When Ba2PtFeZn6 (Fm-3m) is calculated with GGA-PBEsol (remark: doubtful), the density of states N(E) averaged over approximately E_F ± 0.2 eV is 0.527 states/eV per atom.